Calculated properties

At the r2SCAN meta-GGA level, an O atom (bonded to 3 Ga; 3.59 Å from the defect) (the lower in coupling of 2 such) at interstitial H (charge -1; as a hydroxyl; nearest metals Ga at 2.4 Å, Ga at 2.5 Å, Ga at 2.7 Å, Ga at 2.9 Å and Ga at 3.2 Å) in amorphous Ga2O3 (remark: such values missed their lab check; a learned potential made the glass; metals trap two of the electrons; includes a lasting rearrangement of the glass) shows a quadrupole coupling C_Q of ¹⁷O of -5.11 MHz and a field-gradient asymmetry η of 0.87.

According to HSE06 on r2SCAN geometries, a Zn atom (bonded to 4 O and 1 H; to 4 O without the defect; 1.93 Å from the defect) at interstitial H (charge -1; as H on metal; nearest metals Zn at 1.9 Å, In at 1.9 Å, Zn at 1.9 Å, Zn at 3.2 Å and Zn at 3.2 Å) in amorphous In-Zn oxide (In:Zn = 1:2) (remark: such values missed their lab check; a learned potential made the glass; usually not the lowest form at this charge; includes a lasting rearrangement of the glass; the sign means little, as η is near 1) has a quadrupole coupling C_Q of ⁶⁷Zn of 31.1 MHz.

According to r2SCAN+rVV10, Y/Cl co-substituted tetragonal ZrO2 of space group P42/nmc, with Y on 3.12% of cation sites and Cl on 1.56% of anion sites (stress-free, one quasi-random Zr31YO63Cl cell) (remark: this method missed its lab check) has an energy relative to the polar Pca21 phase of 37.1 meV per formula unit.

At the RPBE//rev-vdW-DF2 level, the surface reaction CH3CHCH2* → CH2CHCH2* + H* over IrSi(011), Si-terminated, axes b < a < c, with a preadsorbed Si density of 15.3 per nm² (1.57 nm² cell) (remark: not checked against measurements; the surface itself rearranges; an adsorbed state may be short-lived; the layer is metastable) shows a reaction energy (each species adsorbed separately) of 0.13 eV.

At the r2SCAN+rVV10 level, the reaction 1/2 F2(g) → F(surface) on silver (111) surface, bare before adsorption, with 6.9 × 10¹⁴ F atoms/cm² adsorbed (0.86 nm² cell) (remark: this method missed its lab check) shows a mean reaction energy (from zero up to this coverage) of -2.75 eV and a mean reaction energy (from 4.6 per nm² up to this coverage) of -2.49 eV.

At the DD-PBE0 on HSE06 geometries level, the Lu-Ta pair (Lu_Hf–Ta_Hf) in monoclinic HfO2 (charge -1, spin 1/2, about C1 symmetry, nucleus: Ta with 7 O at 2.00 to 2.24 Å, part of the defect and with the most spin) shows a net spin on the atom (in its Voronoi cell) of 0.673 electrons.

At the HSE06-D3(BJ)//r2SCAN+rVV10 with a ωB97M-V cluster correction level, the reaction Ge-O-H* + LaCp3 → Ge-O-La(C5H5)2* + CpH (next cycle's ligand exchange; following O-H* + GeCl4 → O-GeCl3* + HCl and then O-GeCl3* + H2O → O-GeCl2(OH)* + HCl and then O-GeCl2(OH)* + H2O → O-GeCl(OH)2* + HCl and then O-GeCl(OH)2* + H2O → O-Ge(OH)3* + HCl; the grafted Ge is bonded to one O of the surface) on α-cristobalite SiO2(101) at a hydroxyl coverage of 4.9 nm⁻² (one OH per silanol Si) (1.63 nm² cell) (remark: r2SCAN+rVV10 missed its lab check on barriers) shows an activation barrier (from the adsorbed state) of 0.85 eV, a transition-state energy (relative to the separated reactants) of -0.69 eV, a reverse barrier (from the adsorbed products) of 0.58 eV and an overall barrier (largest rise from any state to a later one, desorption included) of 1.05 eV.

At the HSE06 hybrid DFT level, La on Zr's site next to Sr on Hf's site in HfZrO4 (Pc) (polar orthorhombic phase, Hf and Zr in alternate (001) planes, charge 0, spin 1/2, about C1 symmetry, nucleus: O with 2 Zr at 2.14 to 2.20 Å, 1 Hf at 2.23 Å and 1 O at 2.26 Å, with the most spin) (remark: the defect's images may have set the spin's place) shows an isotropic ¹⁷O hyperfine coupling a of -58.9 MHz, an axial ¹⁷O hyperfine coupling b (A∥ = a + 2b) of -84.3 MHz, a quadrupole coupling eQVzz/h of ¹⁷O of -7.66 MHz, a field-gradient asymmetry η of 0.12, a net spin on the atom (in its Voronoi cell) of 0.527 electrons and a net s spin on the atom (in its PAW sphere) of 0.011 electrons.

At the G0W0@ωB97X-D3(BJ)//ωB97X-D3(BJ) level, gaseous SbCl4 (name: antimony tetrachloride) (remark: not checked against measurements) shows a binding energy of occupied level 7 (counted from the highest, with levels of like energy grouped) of 14.0 eV, a binding energy of occupied level 8 (counted from the highest, with levels of like energy grouped) of 14.5 eV, a binding energy of occupied level 9 (counted from the highest, with levels of like energy grouped) of 14.9 eV, a binding energy of occupied level 10 (counted from the highest, with levels of like energy grouped) of 18.9 eV, a binding energy of occupied level 11 (counted from the highest, with levels of like energy grouped) of 25.0 eV and a binding energy of occupied level 12 (counted from the highest, with levels of like energy grouped) of 25.6 eV.

According to HSE06 ΔSCF on r2SCAN+rVV10 geometries, a C atom (in C2H6N; bonded to 3 H and N; C-N 1.42 Å) of reacted HfCp(NMe2)3 (split into C9H17HfN2 (on Al and N) and C2H6N (on Al)) on bare AlN (10-10) substrate (coverage 0.59 per nm²) (remark: its lab check passed, but had no case like this; other products may be lower) has a core-level C 1s binding energy (from the vacuum level of the adsorbate-free surface, calibrated to one measured line) of 290.49 eV.

At the r2SCAN meta-GGA level, an In atom (bonded to 5 O; to 6 O without the defect; 1.93 Å from the defect) at an O vacancy with one H 3.3 Å away (charge -1; as H on metal; the missing O was bonded to 3 In and 1 Zn; the metals nearest to the vacant site are In at 1.8 Å, In at 1.9 Å, In at 2.0 Å, In at 3.4 Å and In at 3.5 Å) in amorphous In-Zn mixed oxide with a molar In-to-Zn ratio of 2:1 (remark: not checked against measurements; a learned potential made the glass; metals trap two of the electrons, and in HSE06 such forms are almost never as stable as charge +1; without the cell's charged background, about 0.2 eV higher per unit of positive charge; with the core hole its sign may differ) shows an initial-state In 1s binding-energy shift (relative to its element's mean in the defect-free film) of 0.59 eV and an initial-state In 1s binding-energy shift (relative to the same atom without the defect) of 0.69 eV.

According to r2SCAN meta-GGA, P diffusing interstitially in ZrSi2 (Cmcm, no. 63) (at rest P takes a site of Si and pushes that atom out) (remark: not checked against measurements; a lower path may have been missed) has a migration barrier for diffusion along [100] (without zero-point energy) of 1.07 eV and a migration barrier for diffusion along [100] (with zero-point energy) of 1.06 eV.

At the r2SCAN meta-GGA level, I diffusing interstitially in AlNi3 (Pm-3m, no. 221) (at rest I takes a site of Al and pushes that atom out, at the highest saddle for diffusion in three dimensions, I next to 8 Ni and 4 Al, host Ni displaced off the lattice sites) (remark: run without spin, though r2SCAN would give the crystal moments) shows a shortest I-Ni distance of 2.38 Å, a shortest I-Al distance of 2.74 Å and a distance of I from the nearest ideal Ni site (a vacated one) of 0.24 Å.

At the RPBE//rev-vdW-DF2 level, the reaction CH3C(O)2CHC(CH2)O* + O* → CH3C(O)2CHC(CH)O* + OH* on Ir(100) shows an activation barrier from the separately adsorbed reactants of 1.31 eV.

According to r2SCAN meta-GGA, an O atom (bonded to 2 Ga and 1 Zn; 3.68 Å from the defect) at an O vacancy (charge 0; the missing O was bonded to 2 Ga and 1 Zn; nearest metals Ga at 1.7 Å, Zn at 1.9 Å, Ga at 2.9 Å, Ga at 3.0 Å and Ga at 3.6 Å) in amorphous Ga-Zn mixed oxide with a molar Ga-to-Zn ratio of 1:1 (remark: not checked against measurements; a learned potential made the glass; includes a lasting rearrangement of the glass; with the core hole its sign may differ) has an initial-state O 1s binding-energy shift (relative to its element's mean in the defect-free film) of 0.13 eV and an initial-state O 1s binding-energy shift (relative to the same atom without the defect) of -0.09 eV.

According to HSE06 on r2SCAN geometries, a Ga atom (with a share of the trapped electrons; neighbours O at 1.84, 1.91 and 2.11 Å; nearest metal Zn at 2.46 Å; 1.49 Å from the defect) at an O vacancy with one H 2.2 Å away (charge -1; as H on metal; the missing O was bonded to 1 In, 1 Ga and 2 Zn; the metals nearest to the vacant site are Zn at 1.4 Å, Ga at 1.5 Å, Zn at 2.0 Å, In at 2.4 Å and Zn at 3.4 Å) in amorphous phase of In-Ga-Zn-O with 4:2:3 cation stoichiometry (remark: such values missed their lab check; a learned potential made the glass; it may ionize in a larger cell; metals trap two of the electrons, and in HSE06 such forms are almost never as stable as charge +1) has a quadrupole coupling C_Q of ⁷¹Ga of 34.3 MHz and a field-gradient asymmetry η of 0.88.

At the RPBE on r2SCAN geometries level, Ni incorporated on the vanadium sublattice (Ni_V) in AlV2C (P6_3/mmc, no. 194) (remark: not checked against measurements) shows a solution energy (against bulk Ni and bulk V) of 1.69 eV.

At the PBEsol on HSE06 geometries level, Cr incorporated on the Ti sublattice (Cr_Ti) in tetragonal TiSrO3 (charge -1, spin 3/2, about C1 symmetry, nucleus: Ti with 6 O at 1.86 to 2.05 Å, 3.84 Å from the atom with the most spin, mean of 3 alike) (remark: some of the distortion may be the host's own; its structure isn't quite that of the measured centre) shows a net spin on the atom (in its Voronoi cell) of 0.033 electrons.

According to harmonic transition-state theory on rev-vdW-DF2, the H-transfer step from adsorbed CHCHCCH(O)CH2CH2CC to the Rh(100) surface, CHCHCCH(O)CH2CH2CC* → CHCHCCH(O)CH2CHCC* + H* (remark: this method missed its lab check on barriers) has a log10 of the forward rate constant in s⁻¹ (200 °C) of 3.0, a log10 of the forward rate constant in s⁻¹ (300 °C) of 4.8, a log10 of the forward rate constant in s⁻¹ (400 °C) of 6.1 and a log10 of the backward rate constant in s⁻¹ (300 °C, per site at unit coverages) of 8.6.

At the r2SCAN ΔSCF on r2SCAN+rVV10 geometries level, a C atom (bonded to N and 3 C; one of 2 alike) of intact adsorbed SiH2(NHtBu)2 on adsorbate-free Cu(111) (coverage 0.67 per nm²) (remark: its lab check passed, but had no case like this; a charge-transfer final state, so the main line may lie higher) shows a core-level C 1s binding energy (from the Fermi level, calibrated to one measured line) of 286.35 eV.

At the rev-vdW-DF2 level, θ-CuAl2(101) (Al/Cu termination) with a CH3 adlayer (1.41 nm² cell) (remark: the surface itself rearranges; at best metastable in rev-vdW-DF2; may be far too high, as forms that rebuild the surface were set aside) shows a work function (10.7 per nm²) of 4.43 eV.

According to r2SCAN+rVV10 with PBEsol's Born charges and ε∞, TiO2:Ga,Cl (rutile, 1 Ga_Ti + 1 Cl_O in 16 f.u.) (lowest arrangement found, stress-free, space group Cm, the ideal rutile cell's axes a ≤ b, single domain at 0 K and fixed strain) (remark: this method missed its lab check; the rutile cell can't hold a distortion that may lower it; the cell is polar, so this may be a frozen ferroelectric's response; undoped rutile TiO2 comes out much too soft) has a permittivity between fields of ±1 MV/cm (along c) of 207, a polarization induced by 1 MV/cm (along c, in the stiffer sense) of 17.18 μC/cm², an energy density stored at 1 MV/cm (along c, in the stiffer sense) of 8.04 J/cm³, a polarization induced by 1 MV/cm (along c, in the softer sense) of 19.27 μC/cm² and an energy density stored at 1 MV/cm (along c, in the softer sense) of 9.16 J/cm³.

According to r2SCAN+rVV10//rev-vdW-DF2, Co(Me-amd)2 adsorbed on Si-terminated CoSi2(111) precovered with 16.1 Si per nm² (1.49 nm² cell, Me-amd: N,N'-dimethylacetamidinate) (remark: the same calculation in rev-vdW-DF2 missed its lab check on clean surfaces; may be bound too weakly, as this method favours another spin) has an adsorption energy (negative if bound) of -4.03 eV and a change in adsorption energy from the clean surface (positive if weaker) of 0.18 eV.

According to HSE06 on r2SCAN geometries, an O atom (bonded to 1 In and 2 Ga; 3.53 Å from the defect) at an O vacancy holding one H (charge +1; as H on metal; the missing O was bonded to 1 In and 2 Ga; nearest metals Ga at 1.9 Å, In at 2.2 Å, Ga at 2.3 Å, Ga at 3.1 Å and Ga at 3.7 Å) in amorphous In-Ga mixed oxide with a molar In-to-Ga ratio of 1:2 (remark: such values missed their lab check; a learned potential made the glass) has a quadrupole coupling C_Q of ¹⁷O of 5.91 MHz.